| Formula | Symmetry | Functional | Calculated band gap [eV] |
|---|---|---|---|
| AgCuF8 | Imm2, no. 44 | DFT-PBE | 0.00 |
| Cu2ZnTiS4 | I-4, no. 82 | DFT-HSE06 | 1.81 |